Relaxed structures from a DFT study of these cases:
- an O vacancy with added H near the interface of Al2O3 on GaN(0001)
- an O vacancy near the interface of Al2O3 on GaN(0001)

They can include metastable forms and reference structures, such as a clean host or a free molecule. Learned potentials proposed many of the starting structures, and made any amorphous part.

A periodic cell (Al52Ga75H5N75O78, charge -3), relaxed in r2SCAN:
285
Lattice="11.4785 0 0 -0.4415 11.47 0 -0.3313 -0.3754 23.6772" pbc="T T T"
N 7.872 5.492 0.006
N 0.796 10.084 0
N 8.748 2.447 0.079
N 2.534 3.993 0.063
N 10.963 4.783 0.09
N 4.758 6.258 0.129
N 6.968 8.547 0.12
N 6.546 0.167 0.2
N 0.342 1.682 0.16
N 1.693 7.055 0.219
N 3.91 9.361 0.162
N 10.054 7.827 0.259
N 9.159 10.877 0.264
Ga 5.163 1.477 0.65
Ga 2.163 2.181 0.689
Ga 10.483 3.005 0.746
Ga 7.364 3.731 0.653
Ga 4.321 4.465 0.733
Ga 2.546 10.622 0.725
Ga 8.306 0.726 0.834
Ga 1.23 5.238 0.782
Ga 9.587 5.998 0.783
Ga 6.562 6.743 0.751
Ga 3.49 7.565 0.796
Ga 0.352 8.353 0.81
Ga 5.676 9.823 0.807
Ga 10.973 11.333 0.779
Ga 8.691 9.072 0.869
N 5.192 1.442 2.637
N 7.402 3.728 2.648
N 2.12 2.198 2.654
N 10.51 2.971 2.696
N 4.317 4.489 2.689
N 1.236 5.263 2.72
N 9.621 6.014 2.729
N 6.54 6.785 2.708
N 3.448 7.561 2.731
N 0.363 8.33 2.743
N 5.658 9.853 2.74
N 2.548 10.621 2.685
N 10.961 11.373 2.719
N 8.296 0.689 2.758
N 8.732 9.087 2.788
Ga 3.441 0.934 3.332
Ga 0.362 1.696 3.348
Ga 5.648 3.213 3.32
Ga 2.558 3.974 3.346
Ga 7.85 5.496 3.347
Ga 4.772 6.271 3.347
Ga 6.514 0.185 3.355
Ga 8.736 2.484 3.355
Ga 10.951 4.747 3.374
Ga 1.683 7.043 3.38
Ga 10.07 7.8 3.378
Ga 6.965 8.566 3.394
Ga 3.877 9.356 3.359
Ga 0.805 10.112 3.389
Ga 9.19 10.882 3.388
N 6.53 0.179 5.306
N 3.436 0.933 5.293
N 0.36 1.691 5.307
N 8.752 2.469 5.312
N 5.654 3.223 5.283
N 2.554 3.983 5.304
N 10.955 4.747 5.327
N 7.863 5.515 5.3
N 4.772 6.288 5.3
N 1.677 7.042 5.326
N 10.076 7.804 5.325
N 6.979 8.585 5.336
N 3.878 9.355 5.311
N 0.797 10.105 5.332
N 9.199 10.878 5.336
Ga 5.197 1.445 5.943
Ga 7.419 3.736 5.943
Ga 4.324 4.499 5.923
Ga 6.543 6.792 5.944
Ga 3.444 7.566 5.946
Ga -0.072 -0.085 5.991
Ga 8.302 0.681 5.951
Ga 2.118 2.203 5.968
Ga 10.521 2.962 5.972
Ga 1.238 5.26 5.98
Ga 9.626 6.023 5.962
Ga 0.358 8.32 5.981
Ga 8.761 9.087 5.969
Ga 5.645 9.866 5.953
Ga 2.555 10.627 5.974
N 8.305 0.673 7.906
N 5.185 1.452 7.894
N 2.111 2.208 7.933
N 10.53 2.954 7.936
N 7.427 3.743 7.896
N 4.321 4.516 7.873
N 1.23 5.263 7.948
N 9.624 6.025 7.913
N 6.556 6.815 7.891
N 3.442 7.579 7.894
N 0.361 8.316 7.926
N 8.784 9.09 7.919
N 5.645 9.88 7.904
N 2.544 10.631 7.927
N -0.056 -0.093 7.95
Ga 6.526 0.203 8.543
Ga 8.75 2.455 8.534
Ga 5.646 3.238 8.496
Ga 4.781 6.307 8.488
Ga 6.998 8.617 8.509
Ga 3.873 9.365 8.542
Ga 3.428 0.936 8.587
Ga 0.367 1.677 8.626
Ga 2.576 3.987 8.553
Ga 10.925 4.752 8.576
Ga 7.862 5.531 8.552
Ga 1.685 7.063 8.579
Ga 10.097 7.79 8.604
Ga 0.802 10.07 8.638
Ga 9.208 10.882 8.561
N 5.646 3.26 10.424
N 4.807 6.329 10.417
N 7.014 8.672 10.446
N 6.508 0.246 10.494
N 8.752 2.456 10.479
N 2.609 3.988 10.528
N 7.834 5.534 10.519
N 1.721 7.036 10.527
N 10.095 7.756 10.547
N 3.866 9.381 10.493
N 9.23 10.893 10.509
N 3.408 0.942 10.551
N 0.366 1.657 10.632
N 10.896 4.748 10.552
N 0.813 10.013 10.591
Ga 7.405 3.726 11.044
Ga 1.236 5.255 11.023
Ga 5.65 9.92 11.043
Ga 5.17 1.52 11.149
Ga 10.489 2.943 11.134
Ga 4.391 4.565 11.061
Ga 6.54 6.876 11.064
Ga 3.485 7.582 11.081
Ga 8.816 9.106 11.067
Ga 8.299 0.668 11.161
Ga 2.134 2.237 11.236
Ga 2.532 10.622 11.203
Ga -0.487 11.285 11.243
Ga 9.563 6.032 11.26
Ga 0.378 8.194 11.519
H 8.332 0.619 12.698
O 6.623 7.399 12.834
O 4.882 1.889 12.932
O 7.318 3.391 12.879
O 4.781 4.753 12.919
O 1.071 5.117 12.858
O 3.886 7.48 12.893
O 9.1 9.016 12.93
O 5.36 9.981 12.871
O 1.825 2.53 13.101
O 10.381 3.033 13.079
O 9.052 6.144 13.13
O -0.281 10.854 13.083
O 2.56 10.909 13.109
Al 5.603 3.293 13.732
Al 8.183 7.699 13.668
Al 0.461 3.69 13.811
Al 5.304 8.357 13.793
Al 8.724 2.913 13.861
Al 4.038 6.034 13.924
Al 4.19 10.873 13.897
Al 0.864 6.488 14.014
Al 10.526 9.431 14.06
Al 1.562 -0.155 14.276
Al 2.756 2.51 14.627
O 8.593 1.354 14.75
O -0.318 5.205 14.826
O 2.485 6.043 14.795
Al 9.33 5.728 14.908
O 6.949 8.636 14.859
O 4.226 9.402 14.946
O 5.458 0.462 15.032
O 4.118 3.597 15.02
O 5.109 6.853 15.033
O 0.314 0.93 15.097
H 0.564 7.593 15.135
O 9.527 7.626 15.092
O 6.609 2.979 15.245
O 8.952 4.004 15.184
O 0.652 9.849 15.207
O 9.392 10.293 15.227
O 2.928 0.849 15.278
Al 10.075 0.551 15.36
O 1.286 3.242 15.441
Al 6.958 1.181 15.592
O 7.511 5.922 15.692
Al 7.923 9.645 15.958
Al 6.49 7.313 16.115
Al 7.456 4.206 16.305
Al 4.426 0.839 16.507
Al 2.367 6.398 16.521
Al 0.557 1.94 16.638
Al -0.177 4.935 16.603
Al 4.014 9.115 16.63
O 7.212 11.106 16.551
Al 4.379 3.952 16.749
O 2.518 8.158 16.786
Al 0.95 9.104 16.773
O 10.27 1.318 16.904
O 9.74 5.801 16.932
Al 9.579 7.578 16.987
O 7.941 8.279 17.1
O 6.096 1.431 17.216
O 0.823 6.149 17.205
O 3.794 2.376 17.311
O 5.291 8.035 17.327
O 5.946 4.5 17.405
O 3.317 5.22 17.443
O 10.769 8.838 17.373
O 3.936 10.722 17.424
O -0.177 3.439 17.529
O 8.502 3.797 17.777
Al 9.582 2.45 18.043
Al 7.127 0.384 18.079
O 1.453 1.349 18.07
O 1.534 9.836 18.404
Al 9.07 5.343 18.681
O 8.465 1.195 18.782
Al 3.342 2.336 19.02
O 9.696 7.197 18.97
Al 5.056 7.667 19.047
Al 10.265 9.264 19.065
Al 1.512 -0.046 19.155
Al 5.908 4.644 19.23
O 5.89 10.777 19.222
O 2.116 3.662 19.299
O 8.668 10.095 19.287
Al 4.075 10.637 19.322
O -0.646 10.977 19.277
Al 0.298 3.429 19.396
Al 2.929 5.309 19.352
O 3.729 8.805 19.376
O 3.386 0.59 19.549
O 10.559 2.149 19.544
O 10.696 4.921 19.46
O 4.659 6.008 19.452
O 1.718 6.642 19.534
Al 1.929 8.446 19.614
Al 9.848 0.462 19.654
O 4.826 3.266 19.677
O 7.556 5.21 19.698
Al -0.166 6.634 19.76
Al 7.107 9.672 19.829
O 6.492 8.082 19.904
O 0.109 8.479 20.025
O 1.57 -0.285 21.088
O 6.739 2.069 21.314
O 0.546 3.607 21.297
O 3.065 5.087 21.28
O 3.971 10.613 21.282
O 9.31 0.594 21.387
O 2.033 8.674 21.435
O 3.388 2.265 21.488
O 5.827 4.765 21.497
O 10.796 6.313 21.519
Al 3.152 0.44 21.65
Al 5.254 2.928 21.559
O 8.969 3.842 21.557
Al 7.622 5.128 21.645
O 7.244 9.746 21.597
O 8.03 6.922 21.696
O 4.824 7.644 21.71
O 10.027 9.253 21.698
Al 0.468 9.593 21.738
Al 8.357 2.115 21.871
Al 2.236 3.624 21.868
Al 10.614 4.516 21.886
Al 4.485 5.888 21.943
Al 6.632 8.061 21.868
Al 3.658 9.002 21.992
Al 9.643 7.515 22.112
Al 8.763 10.458 22.131
H -0.008 1.285 22.814
H 6.253 -0.235 22.856
H 1.355 6.705 22.875
N 3.096 0.502 23.611
N 5.262 2.86 23.606

A periodic cell (Al52Ga75H5N75O78, charge -2, net moment 1 μB), relaxed in r2SCAN:
285
Lattice="11.4785 0 0 -0.4415 11.47 0 -0.3313 -0.3754 23.6772" pbc="T T T"
N 7.87 5.491 0.015
N 0.795 10.084 0.008
N 8.747 2.447 0.085
N 2.533 3.993 0.07
N 10.961 4.782 0.092
N 4.757 6.258 0.134
N 6.968 8.547 0.125
N 6.544 0.166 0.207
N 0.341 1.681 0.166
N 1.692 7.055 0.224
N 3.909 9.36 0.166
N 10.052 7.825 0.264
N 9.158 10.877 0.267
Ga 5.162 1.476 0.654
Ga 2.163 2.182 0.691
Ga 10.481 3.006 0.746
Ga 7.363 3.73 0.654
Ga 4.32 4.465 0.734
Ga 2.546 10.62 0.726
Ga 8.305 0.725 0.835
Ga 1.228 5.237 0.782
Ga 9.586 5.997 0.783
Ga 6.561 6.743 0.752
Ga 3.49 7.564 0.796
Ga 0.35 8.352 0.811
Ga 5.674 9.822 0.807
Ga 10.971 11.332 0.78
Ga 8.69 9.071 0.869
N 5.192 1.44 2.642
N 2.12 2.198 2.657
N 10.511 2.97 2.697
N 7.403 3.727 2.652
N 4.317 4.489 2.693
N 1.236 5.262 2.722
N 9.621 6.013 2.731
N 6.539 6.785 2.71
N 3.447 7.56 2.732
N 0.363 8.329 2.745
N 5.657 9.853 2.742
N 2.548 10.62 2.688
N 10.961 11.373 2.72
N 8.296 0.689 2.76
N 8.731 9.087 2.789
Ga 3.44 0.933 3.333
Ga 0.361 1.696 3.348
Ga 5.648 3.213 3.321
Ga 2.557 3.974 3.346
Ga 7.85 5.496 3.346
Ga 4.772 6.271 3.346
Ga 6.515 0.184 3.355
Ga 8.736 2.484 3.355
Ga 10.951 4.747 3.373
Ga 1.682 7.043 3.379
Ga 10.069 7.799 3.377
Ga 6.965 8.565 3.393
Ga 3.877 9.355 3.358
Ga 0.804 10.111 3.389
Ga 9.189 10.881 3.386
N 6.529 0.179 5.304
N 3.435 0.934 5.291
N 0.36 1.692 5.305
N 8.752 2.469 5.31
N 5.654 3.223 5.282
N 2.553 3.983 5.303
N 10.954 4.747 5.324
N 7.862 5.516 5.297
N 4.772 6.288 5.298
N 1.677 7.041 5.324
N 10.076 7.805 5.323
N 6.978 8.586 5.334
N 3.877 9.356 5.308
N 0.797 10.105 5.33
N 9.198 10.879 5.333
Ga 8.301 0.681 5.949
Ga 5.196 1.446 5.942
Ga 7.419 3.737 5.941
Ga 4.324 4.5 5.921
Ga 6.543 6.793 5.942
Ga 3.444 7.566 5.944
Ga -0.072 -0.085 5.989
Ga 2.117 2.203 5.967
Ga 10.521 2.963 5.971
Ga 1.237 5.26 5.978
Ga 9.625 6.024 5.96
Ga 0.357 8.32 5.979
Ga 8.761 9.088 5.966
Ga 5.644 9.866 5.951
Ga 2.555 10.627 5.973
N -0.056 -0.092 7.944
N 8.305 0.673 7.901
N 5.185 1.452 7.89
N 2.112 2.208 7.929
N 10.531 2.954 7.932
N 7.428 3.743 7.891
N 4.322 4.516 7.867
N 1.23 5.261 7.942
N 9.625 6.024 7.907
N 6.557 6.815 7.886
N 3.443 7.578 7.888
N 0.362 8.316 7.921
N 8.784 9.09 7.913
N 5.645 9.88 7.899
N 2.545 10.631 7.921
Ga 6.526 0.202 8.541
Ga 8.751 2.455 8.532
Ga 5.647 3.239 8.493
Ga 4.782 6.307 8.487
Ga 6.999 8.617 8.507
Ga 3.873 9.364 8.54
Ga 3.429 0.936 8.585
Ga 0.367 1.676 8.624
Ga 2.577 3.987 8.552
Ga 10.925 4.753 8.574
Ga 7.862 5.532 8.551
Ga 1.687 7.063 8.576
Ga 10.096 7.79 8.601
Ga 0.803 10.071 8.634
Ga 9.209 10.881 8.559
N 5.647 3.261 10.418
N 4.809 6.33 10.412
N 7.014 8.672 10.441
N 6.508 0.246 10.488
N 3.408 0.944 10.545
N 8.753 2.458 10.473
N 2.609 3.989 10.522
N 10.897 4.75 10.546
N 7.835 5.534 10.514
N 1.724 7.035 10.519
N 10.093 7.758 10.538
N 3.866 9.381 10.486
N 9.23 10.895 10.505
N 0.367 1.659 10.625
N 0.813 10.017 10.583
Ga 7.405 3.727 11.042
Ga 1.238 5.257 11.022
Ga 5.65 9.92 11.042
Ga 5.17 1.521 11.146
Ga 10.489 2.944 11.133
Ga 4.393 4.566 11.058
Ga 6.541 6.876 11.063
Ga 3.486 7.582 11.08
Ga 8.817 9.107 11.067
Ga 8.299 0.67 11.159
Ga 2.136 2.237 11.235
Ga 2.532 10.622 11.2
Ga -0.487 11.285 11.241
Ga 9.564 6.035 11.258
Ga 0.378 8.195 11.517
H 8.332 0.623 12.695
O 6.628 7.4 12.83
O 4.88 1.894 12.925
O 7.321 3.39 12.873
O 4.783 4.754 12.911
O 1.073 5.112 12.855
O 3.888 7.477 12.889
O 9.104 9.016 12.926
O 5.359 9.979 12.866
O 1.827 2.525 13.096
O 10.382 3.032 13.072
O 9.058 6.144 13.124
O -0.277 10.856 13.079
O 2.562 10.908 13.101
Al 5.605 3.294 13.729
Al 8.186 7.7 13.669
Al 0.462 3.685 13.812
Al 5.306 8.356 13.792
Al 8.724 2.912 13.862
Al 4.04 6.031 13.924
Al 4.19 10.871 13.896
Al 0.87 6.476 14.017
Al 10.528 9.436 14.06
Al 1.565 -0.155 14.275
Al 2.761 2.507 14.623
O 8.599 1.353 14.75
O -0.315 5.199 14.826
O 2.488 6.04 14.797
Al 9.332 5.727 14.905
O 6.95 8.636 14.857
O 4.227 9.401 14.944
O 5.464 0.462 15.026
O 4.121 3.601 15.012
O 5.111 6.853 15.03
O 0.318 0.928 15.103
H 0.556 7.601 15.105
O 9.527 7.623 15.09
O 6.614 2.979 15.239
O 8.956 4.004 15.183
O 0.653 9.849 15.207
O 9.394 10.292 15.227
O 2.934 0.845 15.27
Al 10.078 0.55 15.367
O 1.291 3.237 15.439
Al 6.963 1.181 15.59
O 7.513 5.921 15.688
Al 7.923 9.646 15.957
Al 6.492 7.312 16.114
Al 7.458 4.206 16.302
Al 4.432 0.837 16.501
Al 2.37 6.401 16.523
Al 0.562 1.944 16.642
Al -0.178 4.94 16.607
Al 4.015 9.116 16.628
O 7.217 11.107 16.553
Al 4.378 3.955 16.742
O 2.517 8.161 16.786
Al 0.952 9.111 16.778
O 10.277 1.319 16.911
O 9.739 5.801 16.937
Al 9.579 7.578 16.986
O 7.942 8.28 17.1
O 6.098 1.432 17.213
O 0.821 6.16 17.199
O 3.794 2.376 17.298
O 5.29 8.033 17.328
O 5.945 4.501 17.4
O 3.316 5.219 17.447
O 10.771 8.838 17.375
O 3.936 10.723 17.425
O -0.171 3.443 17.533
O 8.501 3.797 17.778
Al 9.581 2.45 18.047
Al 7.126 0.385 18.079
O 1.466 1.361 18.083
O 1.535 9.839 18.412
Al 9.068 5.343 18.683
O 8.463 1.195 18.787
Al 3.323 2.33 18.998
O 9.696 7.197 18.976
Al 5.056 7.666 19.047
Al 10.266 9.266 19.064
Al 1.513 -0.045 19.163
Al 5.903 4.638 19.223
O 5.89 10.778 19.224
O 2.113 3.663 19.31
O 8.671 10.096 19.302
Al 4.075 10.639 19.323
O -0.644 10.98 19.28
Al 0.295 3.43 19.4
Al 2.928 5.308 19.356
O 3.73 8.805 19.387
O 10.558 2.151 19.548
O 10.692 4.92 19.473
O 4.659 6.007 19.46
O 1.715 6.642 19.537
O 3.386 0.592 19.56
Al 1.928 8.445 19.618
Al 9.847 0.463 19.658
O 4.815 3.264 19.676
O 7.55 5.205 19.702
Al -0.168 6.635 19.764
Al 7.106 9.673 19.831
O 6.489 8.082 19.91
O 0.107 8.483 20.034
O 1.568 -0.283 21.099
O 6.732 2.066 21.326
O 0.544 3.602 21.306
O 3.06 5.09 21.289
O 3.971 10.614 21.292
O 9.311 0.596 21.394
O 2.031 8.672 21.443
O 3.392 2.266 21.511
O 5.822 4.759 21.509
O 10.797 6.315 21.527
Al 5.247 2.927 21.555
O 8.964 3.841 21.565
Al 7.616 5.125 21.642
O 7.241 9.746 21.602
Al 3.154 0.441 21.652
O 8.026 6.918 21.703
O 4.824 7.643 21.721
O 10.027 9.253 21.711
Al 0.466 9.592 21.739
Al 8.353 2.114 21.873
Al 2.236 3.623 21.87
Al 10.611 4.516 21.882
Al 4.484 5.887 21.944
Al 6.63 8.061 21.868
Al 3.657 9.001 21.992
Al 9.641 7.515 22.114
Al 8.761 10.457 22.131
H -0.008 1.285 22.821
H 6.25 -0.235 22.863
H 1.353 6.705 22.881
N 3.095 0.501 23.622
N 5.262 2.858 23.62

A periodic cell (Al52Ga75H5N75O78, charge +1), relaxed in r2SCAN:
285
Lattice="11.4785 0 0 -0.4415 11.47 0 -0.3313 -0.3754 23.6772" pbc="T T T"
N 7.857 5.498 0.038
N 0.793 10.087 0.04
N 8.733 2.456 0.114
N 2.523 3.999 0.069
N 10.947 4.784 0.13
N 6.535 0.169 0.235
N 0.332 1.686 0.193
N 4.75 6.263 0.173
N 6.959 8.556 0.154
N 3.899 9.359 0.193
N 1.68 7.057 0.253
N 10.04 7.834 0.294
N 9.153 10.893 0.289
Ga 5.156 1.482 0.672
Ga 2.156 2.192 0.697
Ga 7.349 3.738 0.678
Ga 4.31 4.461 0.743
Ga 2.542 10.624 0.749
Ga 10.469 3.005 0.771
Ga 1.224 5.235 0.796
Ga 9.57 6.004 0.804
Ga 6.555 6.75 0.776
Ga 3.478 7.566 0.821
Ga 0.339 8.354 0.833
Ga 5.663 9.826 0.83
Ga 10.965 11.336 0.803
Ga 8.293 0.731 0.855
Ga 8.679 9.087 0.888
N 5.181 1.435 2.666
N 2.108 2.194 2.671
N 10.495 2.964 2.722
N 7.392 3.724 2.679
N 4.305 4.481 2.71
N 1.224 5.254 2.742
N 6.528 6.783 2.736
N 2.537 10.616 2.713
N 10.948 11.368 2.745
N 8.28 0.687 2.783
N 9.605 6.01 2.754
N 3.433 7.555 2.759
N 0.348 8.325 2.77
N 8.716 9.087 2.812
N 5.644 9.85 2.766
Ga 3.429 0.931 3.341
Ga 5.637 3.207 3.333
Ga 6.501 0.178 3.372
Ga 0.35 1.693 3.355
Ga 8.72 2.478 3.374
Ga 2.547 3.967 3.353
Ga 10.935 4.742 3.377
Ga 7.835 5.491 3.363
Ga 4.761 6.263 3.353
Ga 1.667 7.035 3.387
Ga 10.05 7.797 3.386
Ga 6.949 8.563 3.408
Ga 3.866 9.351 3.37
Ga 0.792 10.107 3.4
Ga 9.171 10.88 3.399
N 6.51 0.167 5.327
N 3.421 0.924 5.306
N 0.342 1.683 5.316
N 8.73 2.454 5.335
N 5.641 3.208 5.3
N 2.54 3.966 5.315
N 10.93 4.734 5.334
N 7.841 5.501 5.319
N 4.758 6.274 5.311
N 1.657 7.029 5.341
N 10.05 7.795 5.341
N 3.864 9.346 5.326
N 0.779 10.097 5.348
N 6.956 8.577 5.356
N 9.172 10.87 5.351
Ga 4.314 4.484 5.92
Ga 3.432 7.553 5.932
Ga 11.378 -0.092 5.98
Ga 8.276 0.667 5.971
Ga 5.181 1.433 5.953
Ga 2.099 2.185 5.969
Ga 10.5 2.948 5.972
Ga 7.4 3.723 5.959
Ga 1.216 5.236 5.96
Ga 9.603 6.008 5.96
Ga 6.527 6.782 5.951
Ga 0.332 8.311 5.967
Ga 8.734 9.081 5.972
Ga 5.627 9.858 5.97
Ga 2.544 10.617 5.968
N -0.094 -0.106 7.94
N 8.274 0.648 7.934
N 5.168 1.429 7.909
N 2.092 2.177 7.939
N 10.508 2.931 7.937
N 7.409 3.72 7.919
N 4.319 4.493 7.872
N 1.205 5.223 7.929
N 9.598 6.001 7.92
N 6.541 6.8 7.903
N 3.427 7.553 7.885
N 0.329 8.303 7.93
N 8.749 9.075 7.931
N 5.62 9.866 7.931
N 2.535 10.613 7.927
Ga 8.735 2.429 8.55
Ga 5.63 3.208 8.51
Ga 2.573 3.961 8.52
Ga 4.771 6.284 8.475
Ga 1.667 7.02 8.486
Ga 6.967 8.601 8.53
Ga 3.853 9.336 8.542
Ga 6.496 0.187 8.588
Ga 3.419 0.916 8.589
Ga 0.338 1.653 8.619
Ga 10.896 4.723 8.564
Ga 7.834 5.51 8.565
Ga 10.043 7.77 8.559
Ga 0.781 10.088 8.564
Ga 9.18 10.862 8.58
N 5.628 3.218 10.448
N 4.788 6.311 10.409
N 8.746 2.422 10.492
N 2.611 3.969 10.481
N 10.867 4.715 10.548
N 7.807 5.516 10.543
N 1.668 6.987 10.452
N 10.052 7.736 10.547
N 6.979 8.651 10.473
N 3.829 9.32 10.504
N 0.79 10.035 10.543
N 9.201 10.861 10.533
N 6.454 0.232 10.561
N 3.387 0.906 10.561
N 0.334 1.608 10.619
Ga 7.397 3.688 11.043
Ga 1.208 5.178 10.962
Ga 3.445 7.512 11.024
Ga 0.35 8.242 11.022
Ga 4.389 4.547 11.058
Ga 6.507 6.855 11.095
Ga 8.759 9.096 11.118
Ga 5.606 9.892 11.093
Ga 8.269 0.649 11.201
Ga 5.104 1.518 11.212
Ga 2.099 2.215 11.181
Ga 10.484 2.904 11.166
Ga 2.528 10.586 11.2
Ga 9.541 5.986 11.278
Ga -0.536 11.257 11.292
H 8.346 0.559 12.735
O 4.992 4.804 12.843
O 1.162 5.165 12.818
O 7.351 3.261 12.86
O 3.346 7.09 12.866
O 6.532 7.425 12.863
H 0.612 7.86 12.891
O 5.213 9.947 12.9
O 4.645 2.042 13.03
O 1.844 2.563 12.982
O 9.065 8.926 12.958
O 10.452 3.039 13.089
O 9.063 6.134 13.133
O -0.315 10.657 13.106
O 2.487 10.757 13.087
Al 1.701 6.685 13.488
Al 5.697 3.338 13.715
Al 8.127 7.617 13.719
Al 8.8 2.903 13.862
Al 0.561 3.76 13.874
Al 5.385 8.459 13.943
Al 4.067 10.926 14.016
Al 4.137 5.786 14.077
Al 10.377 9.331 14.214
Al 2.982 2.401 14.35
Al 1.083 11.051 14.295
O 8.673 1.368 14.779
O 4.133 3.897 14.932
O -0.267 5.072 14.905
Al 9.475 5.709 14.89
O 2.516 6.08 14.915
O 6.972 8.675 14.894
O 5.608 0.452 14.994
O 5.105 6.918 15.005
O 4.216 9.423 15.012
O 3.176 0.705 15.107
O 8.889 4.05 15.131
O 9.665 7.678 15.088
O 0.474 0.701 15.242
O 0.621 9.457 15.151
O 6.583 3.001 15.255
O 1.52 3.073 15.308
O 9.368 10.346 15.295
Al 10.177 0.59 15.418
Al 7.045 1.212 15.613
O 7.533 6.009 15.608
Al 7.919 9.686 16.029
Al 6.504 7.333 16.169
Al 7.449 4.28 16.252
Al 4.546 0.856 16.488
Al 0.735 2.06 16.62
Al 2.401 6.506 16.593
O 7.237 11.139 16.621
Al 4.332 4.025 16.722
Al -0.105 5.171 16.653
Al 4.06 9.184 16.717
O 10.393 1.634 16.798
O 2.613 8.221 16.828
O 9.733 5.842 16.927
O 0.691 6.727 16.909
Al 0.894 8.87 16.854
Al 9.583 7.614 17.052
O 7.937 8.278 17.108
O 6.149 1.485 17.223
O 3.822 2.403 17.193
O 5.911 4.608 17.351
O 5.315 8.052 17.363
O 10.673 8.961 17.414
O 0.217 3.681 17.508
O 3.188 5.217 17.48
O 4.002 10.789 17.474
O 8.494 3.857 17.744
Al 9.524 2.492 18.031
Al 7.124 0.419 18.126
O 1.584 1.409 18.098
O 1.506 9.801 18.418
Al 9.05 5.378 18.695
O 8.511 1.212 18.755
Al 3.276 2.308 18.901
O 9.671 7.209 18.982
Al 5.066 7.689 19.091
Al 10.282 9.371 19.105
Al 1.561 -0.043 19.155
Al 5.885 4.652 19.198
O 5.914 10.826 19.289
O -0.618 11.078 19.274
Al 0.333 3.516 19.375
O 2.162 3.66 19.415
O 10.697 4.977 19.427
Al 2.931 5.317 19.419
O 4.646 6.024 19.441
O 3.736 8.834 19.406
O 8.69 10.158 19.371
Al 4.107 10.669 19.391
O 10.58 2.246 19.457
O 1.662 6.641 19.455
O 3.404 0.603 19.586
O 4.805 3.269 19.63
Al 1.926 8.453 19.641
Al 9.885 0.55 19.691
O 7.529 5.212 19.703
Al -0.221 6.679 19.82
O 6.5 8.122 19.941
Al 7.125 9.71 19.884
O 0.088 8.509 20.063
O 1.588 -0.295 21.113
O 6.73 2.078 21.325
O 0.525 3.645 21.308
O 3.042 5.148 21.321
O 3.973 10.619 21.333
O 9.34 0.654 21.416
Al 5.234 2.93 21.54
O 5.799 4.763 21.523
O 2.029 8.643 21.462
O 3.42 2.28 21.564
O 8.955 3.86 21.58
O 10.765 6.323 21.555
O 7.249 9.771 21.65
Al 3.159 0.459 21.68
Al 7.596 5.136 21.651
O 8.012 6.928 21.725
O 4.826 7.648 21.737
O 10.03 9.275 21.747
Al 2.234 3.635 21.846
Al 0.475 9.596 21.773
Al 8.337 2.142 21.908
Al 10.598 4.523 21.929
Al 6.629 8.082 21.897
Al 4.482 5.898 21.992
Al 3.651 9 22.019
Al 9.62 7.536 22.147
Al 8.773 10.495 22.148
H -0.024 1.289 22.849
H 6.242 -0.237 22.891
H 1.349 6.708 22.909
N 5.262 2.86 23.648
N 3.086 0.505 23.653
